Calculated properties

r²SCAN+rVV10 predicts that silver tetrathiotungstate (space group P4̄2m) (at 300 K) has a median free path (heat carriers) of 24 nm, a median speed (heat carriers) of 2.0 km/s and a median lifetime (heat carriers) of 16 ps.
r2SCAN predicts that RbAgO (space group I4/mmm) (at 300 K) has a median free path (heat carriers) of 21 nm, a median speed (heat carriers) of 1.4 km/s and a median lifetime (heat carriers) of 12 ps.
r²SCAN+rVV10 predicts that TbKS₂ (space group R3̄m) (at 300 K) has a median free path (heat carriers) of 25 nm, a median speed (heat carriers) of 2.3 km/s and a median lifetime (heat carriers) of 11 ps.
r2SCAN gives LiAg3Ir2O6 (space group C2/m) (at 300 K) a median free path (heat carriers) of 18 nm, a median speed (heat carriers) of 2.1 km/s and a median lifetime (heat carriers) of 8.2 ps.